Calculated properties

C on O's site with added H near the interface of amorphous SiO2 on amorphous InGaZnO4 (model 2), 6.6 angstroms inside the InGaZnO4 (amorphous) from interface 1 by HISS (remark: one site in one model; a metastable level in HSE06; the glass itself may hold the carrier; the passivant doesn't stay bonded at the defect; includes a wider rearrangement of the stack; the same calculation in HSE06 missed its lab check) => +1/0 CTL referenced to the VBM of amorphous InGaZnO4 3.13 eV